{"compound": "aqueous [Bi(H3SiO4)(H2O)7]²⁺", "system": "dodecahedral, singlet, ligand bound by 1 O, protonated at O ×3; ligand, in any protonation state: silicate", "method": "ωB97M-V/SMD//B3LYP-D4 with no outer waters", "Wiberg bond index (WBI) for Bi–O(ligand)": 0.52, "Bi–Ow Wiberg bond index (min)": 0.14, "highest WBI among the Bi–H2O bonds": 0.23}